Y$_{3}$RuPt$_{2}$In$_{2}$Sn (space group Amm2)
functional: DFT (r2SCAN)
mean Bader charge (Y): 1.72 e
mean Bader charge (Ru): -1.16 e
mean Bader charge (Pt): -1.85 e
mean Bader charge (In): -0.07 e
mean Bader charge (Sn): -0.17 e

TlMoH$_{2}$Cl$_{8}$ (space group P$\bar{1}$)
functional: r2SCAN+U+rVV10
field gradient Vzz (H): 2.03 ×10²¹ V/m²
field gradient's asymmetry (H): 0.02
quadrupole coupling size (H): 0.140 MHz
highest NQR line (H): 0.106 MHz

Ta$_{3}$VMn$_{2}$ (space group P4/mmm)
functional: DFT (r2SCAN)
reflectance (450 nm): 54 %
reflectance (550 nm): 55 %
reflectance (633 nm): 54 %
reflectance (650 nm): 54 %

NpCl6 (space group R-3)
functional: r2SCAN+rVV10
electron density of states mass: 9.5 m_e
effective density of conduction states at 300 K: 7.4e+20 per cm³
distance to the next conduction band of its spin: 0.00 eV
hole mass: 4.9 m_e
hole density of states mass: 9.4 m_e
effective density of valence states at 300 K: 7.2e+20 per cm³

Ca3In2Ga2 (space group C2/m)
functional: DFT (r2SCAN)
interband ε2 (0.5 eV): 24
interband ε2 (0.75 eV): 23
interband ε2 (1 eV): 25
interband ε2 (1.25 eV): 21
interband ε2 (1.5 eV): 22
interband ε2 (2 eV): 20

Li$_{2}$PbGeO$_{4}$ (space group Pmn2$_{1}$)
functional: r2SCAN shifted to the HSE06 gap + spin-orbit coupling
refractive index at 589 nm (along a): 2.09
refractive index at 589 nm (along b): 2.07
refractive index at 589 nm (along c): 2.06

BaAuSe$_{3}$ (space group P2$_{1}$/m)
functional: hybrid DFT (HSE06)
calculated band gap with spin-orbit coupling: 0.00 eV

ScTi (space group Pmmn)
functional: DFT (r2SCAN)
volume: 20.9 Å³/atom

Sc$_{6}$P$_{2}$TeSe$_{3}$ (space group C2/m)
functional: DFT (r2SCAN)
shear modulus: 53.9 GPa
Young's modulus: 133 GPa
Poisson ratio: 0.23
density: 4.64 g/cm³
hydrostatic bulk modulus: 83.5 GPa
universal anisotropy index: 0.34

SrCu2(BO3)2 (space group I4/mcm)
functional: r2SCAN+U
mean spins with what they induce (Cu): 1 μB

2H-MoSe$_{2}$ (space group P6$_{3}$/mmc)
functional: r2SCAN+rVV10
shear modulus: 27.2 GPa
Young's modulus: 68.6 GPa
Poisson ratio: 0.26
density: 6.72 g/cm³
hydrostatic bulk modulus: 33.4 GPa
universal anisotropy index: 7.9
experiment: density 6.9806 g/cm³ (hexagonal, single crystal), bulk modulus 45.7 GPa

Ba$_{2}$SrCu$_{3}$F$_{14}$ (space group C2/c)
functional: DFT (r2SCAN)
field gradient Vzz (Ba): -4.94 ×10²¹ V/m²
field gradient's asymmetry (Ba): 0.55
quadrupole coupling size (Ba): 28.2 MHz
highest NQR line (Ba): 14.8 MHz
field gradient Vzz (Sr): -3.58 ×10²¹ V/m²
field gradient's asymmetry (Sr): 0.63